crystal; symmetry; system; method; mean outward shift of the defect site's first shell of neighbours [Å]; largest shift of a host atom [Å]
NbWGeSi3; #38; neutral Si vacancy (VSi) (next to 3 Ge, 3 Nb, 2 Si and 2 W), 36-atom cell; PBEsol; -0.002; 0.097
ordered GaP0.5As0.5; #160; neutral As vacancy (VAs) (site 1 of 2), 32-atom cell; LDA; -0.162; 0.213